Calculated properties

DFT (PBEsol) gives aluminum orthotantalate(110) surface in I41md, no. 109 (slab thickness = 6.9 Å) an ionization potential of 8.0 eV.

DFT (PBEsol) gives the point defect Fe_Mn in MnPdGe in P-62m, no. 189 (sublattice concentration 1/9) a near-Fermi-level density of states (DOS, window half-width ≈ 0.4 eV) of 0.483 states/eV per atom, a DOS spin polarization near EF of -46.26 %, a total spin magnetic moment of the cell of 29.63 Bohr magnetons and a maximum local spin moment of 3.348 Bohr magnetons.

DFT (PBEsol) predicts that the neutral point defect v_Ge in Sn2CGe in R3m, no. 160 (supercell of 28 atoms) has a mean radial shift ⟨Δr⟩ of the defect's first neighbours (negative if inward) of -0.375 Å and a maximum host-atom displacement of 0.450 Å.

r2SCAN meta-GGA gives the point defect Hf_Ti in ordered Zr0.5Ti0.5N in R-3m, no. 166 (Hf doping level: 12.5%) a near-Fermi-level density of states (DOS, window half-width ≈ 0.4 eV) of 0.361 states/eV per atom.

DFT (PBEsol) predicts that Ir2PtPdSi4 in Pm, no. 6 has an a of 5.422 Å, a cell parameter along the b axis of 3.524 Å and a c lattice constant of 6.027 Å.

DFT (PBE) gives Si3CGe2 in Imm2, no. 44 an average volume per atom of 17 A^3/atom.

r2SCAN meta-GGA predicts that W3Pd3Si2Ge in P-6, no. 174 has a calculated Eg of 0.0 eV.

r2SCAN meta-GGA predicts that the neutral point defect v_B (site 2 of 2) in YSc3B8 in P6/mmm, no. 191 (supercell size: 24 atoms, reference: pure elements) has an E_form of 2.8 eV.

DFT (PBE) gives a neutral N vacancy (next to 1 In, 3 Sc and 2 Y) in YSc2InN4 in I-4m2 (32-atom cell) a mean radial shift ⟨Δr⟩ of the defect's first neighbours (negative if inward) of 0.041 Å and a maximum host-atom displacement of 0.187 Å.

DFT-LDA gives ordered NiGe0.5Si0.5(100) surface in Pmn21, no. 31 (slab thickness = 6.8 Å) a near-Fermi-level density of states (DOS, window half-width ≈ 0.2 eV) of 0.412 states/eV per atom.

HSE06@PBE gives a two-dimensional crystal of ordered Sn0.5Ge0.5Se in Pmc21, no. 26 (1L nanosheet) a calculated direct gap Eg,dir of 1.667 eV.

r2SCAN meta-GGA gives K3AuGe4(100) surface in Pmmn, no. 59 (slab thickness = 6.6 Å) a calculated direct gap Eg,dir of 1.147 eV.